Simulation summary

Ca6AuZn5 [Cmmm], (010) surface, 15.3 Å film
functional: hybrid DFT (HSE06)
remark: doubtful: it includes the strain energy of another functional's geometry
surface energy: 0.70 J/m²

TcCs<sub>2</sub>Br<sub>6</sub>(111) surface [Fm-3m], 12.1 Å thick film
functional: DFT (LDA)
remark: doubtful: it includes the strain energy of another functional's geometry
surface energy: 0.14 J/m²

ordered Cd<sub>0.8</sub>Hg<sub>0.2</sub>O(001) surface [I4/m], 4.7 Å thick film
functional: N12
remark: doubtful: it includes the strain energy of another functional's geometry
surface energy: 0.55 J/m²

InHf<sub>4</sub>MgN<sub>2</sub>(11-20) surface [P-6m2], 6.4 Å thick film
functional: DFT (r2SCAN)
surface energy: 1.83 J/m²

CsCl-type CsH [Pm-3m], (110) surface, 13.1 Å film
functional: WC
remark: doubtful: it includes the strain energy of another functional's geometry
surface energy: 0.18 J/m²

Ti<sub>2</sub>HfC(100) surface [Cmmm], 11.4 Å thick film
functional: hybrid DFT (HSE06)
remark: doubtful: it includes the strain energy of another functional's geometry
surface energy: 1.94 J/m²

YBa<sub>2</sub>O<sub>3</sub>F(100) surface [P4/nmm], 4.3 Å thick film
functional: DFT (r2SCAN)
surface energy: 0.64 J/m²

Ag<sub>2</sub>CaGe<sub>2</sub>(100) surface [I4/mmm], 4.3 Å thick film
functional: DFT-PBEsol
surface energy: 0.98 J/m²

Cu<sub>2</sub>Y<sub>2</sub>O<sub>5</sub>(100) surface [C2/m], 17.2 Å thick film
functional: DFT-PBEsol
surface energy: 0.71 J/m²

CoFe<sub>4</sub>(010) surface [Fmmm], 4.0 Å thick film
functional: hybrid DFT (HSE06)
remark: doubtful: it includes the strain energy of another functional's geometry
surface energy: 2.35 J/m²

AlVF<sub>5</sub>(001) surface [Immm], 11.3 Å thick film
functional: CHGNet 0.3.0 (machine-learned potential)
surface energy: 0.77 J/m²

PtLa<sub>2</sub>Ba(11-20) surface [R-3m], 4.2 Å thick film
functional: DFT-PBEsol
surface energy: 0.75 J/m²

Ni<sub>5</sub>PdFe<sub>4</sub>(110) surface [Pmmm], 8.2 Å thick film
functional: HSE03
remark: doubtful: it includes the strain energy of another functional's geometry
surface energy: 1.80 J/m²

BiTlLiCs(11-20) surface [R3m], 7.3 Å thick film
functional: PET-MAD-S 1.6 (machine-learned potential)
surface energy: 0.34 J/m²

PdRb<sub>2</sub>P<sub>2</sub>(100) surface [Cmcm], 9.7 Å thick film
functional: r2SCAN+SOC
remark: doubtful: it includes the strain energy of another functional's geometry
surface energy: 0.43 J/m²

Y<sub>4</sub>CTe<sub>2</sub>(001) surface [C2/m], 14.6 Å thick film
functional: DFT (LDA)
remark: doubtful: it includes the strain energy of another functional's geometry
surface energy: 0.66 J/m²